Calculated properties

* a-InGaZnO4 (6.9 OH/nm²), surface Ga atom (bonded to H and 3 O; 0.9 Å below the adsorbate-free surface's top heavy atom) beside reacted trisilylamine (split into H8NSi3 (on O) and H (on Ga)), 0.86 nm⁻² coverage: PBEsol ΔSCF on r2SCAN+rVV10 geometries (remark: its lab check passed, but had no case like this; one small patch, and a learned potential made the glass; the surface is metastable, as it has a lower form; other products may be lower) core-level Ga 2p3/2 binding-energy shift (relative to the substrate's own line) 0.25 eV